Simulation summary

Crystal, Symmetry, Case, Method, Remark, Result, experiment
BN, F-43m, +4.5% shear strain between [110] and [001], mBJ, -, calculated band gap 5.64 eV, "unstrained BN (cubic, F-43m): band gap = 6.0 eV"
MgCd2Se3, "P-3m1, No. 164", -, MS-PBEl, -, calculated lowest direct band-gap energy E_dir 1.073 eV, -
HfMoSi2C4, "P3m1, No. 156", "+2% biaxial strain in the (0001) plane, other dimensions held", HSE03, -, strain-induced change in total energy 14.14 meV per atom; mean in-plane stress σ_∥ (positive = tensile) 8.849 GPa, -
Co3Ag2Ni3, "P3m1, No. 156", -, HSE12s, doubtful: the cell isn't fully relaxed, net magnetic moment μ 1.25 μB per atom, -